## OH-terminated amorphous SiO₂ (4.1 OH/nm²), reaction O-H* + O-SiH2(NEt2)* → (O)2SiH2* + HNEt2 (later ligand exchange; following O-H* + SiH2(NEt2)2 → O-SiH2(NEt2)* + HNEt2; the grafted Si is bonded to one O of the surface), 1.45 nm² simulation cell
r2SCAN+rVV10 results
remark: this method missed its lab check on barriers; may be largely strain; one patch of a glass that a learned potential made
activation barrier: 0.50 eV
reverse barrier (from the adsorbed products): 0.89 eV
overall barrier (largest rise from any state to a later one, desorption included): 0.56 eV

## β-Si₃N₄(0001) with NH₂ and NH coverages of 6.0 and 6.0 nm⁻², etch step (*N)2(*NH)Si(CF3) + HF(g) → (*N)2SiF(CF3) + *NH2 (HF breaking the Si-N back bond (to *NH)), lateral cell size: 1.50 nm²
HSE06-D3(BJ)//r2SCAN+rVV10 results
remark: r2SCAN+rVV10 missed its lab check on barriers; a higher saddle may lie on the way
activation barrier (from the adsorbed state): 2.01 eV
transition-state energy (relative to the separated reactants): 1.40 eV
reverse barrier (from an intermediate): 0.49 eV